At the r²SCAN+D3(BJ) level, Br at the S position (Br_S) (next to 1 Hf, 1 Sn and 1 Zr) in HfZrSn₂S₈ (space group C2/m) (on 1 of 32 sublattice sites) (remark: doubtful: it includes the strain energy of another functional's geometry) shows a ΔE_sub of -0.65 eV.

According to r²SCAN+D3(BJ)+SOC, Sb at the Se position (Sb_Se) (site 1 of 3) in Hg₅ZnS₃Se₃ (space group P3m1) (on 1 of 9 sublattice sites) (remark: doubtful: it includes the strain energy of another functional's geometry) has a ΔE_sub of 1.36 eV.

According to r2SCAN meta-GGA, Ti substituting for Sc in ScRh2Pt (space group P4/mmm) (1 in 8) has a ΔE_sub of 0.13 eV.

According to r²SCAN+SOC, In at the Hg position (In_Hg) (site 3 of 4) in ordered Mg₀.₂Hg₀.₈Te (space group Cm) (on 1 of 12 sublattice sites) (remark: doubtful: it includes the strain energy of another functional's geometry) has a ΔE_sub of -0.08 eV.

At the DFT (PBEsol) level, Sb at the Al position (Sb_Al) in silver aluminium sulfide (space group P3m1) (on 1 of 9 sublattice sites) shows a ΔE_sub of 2.51 eV.

At the HSE06 hybrid DFT level, As substituting for P (site 1 of 3) in W2P3 (space group C2/m) (1 in 18) shows a ΔE_sub of 0.57 eV.

According to DFT (PBEsol), Cu at the Mn position (Cu_Mn) in Heusler Co₂MnGa (space group Fm3̄m) (on 1 of 8 sublattice sites) has a ΔE_sub of 0.88 eV.

At the DFT (PBEsol) level, Tl substituting for In in MnPd6In (space group P4/mmm) (1 in 4) shows a ΔE_sub of 0.97 eV.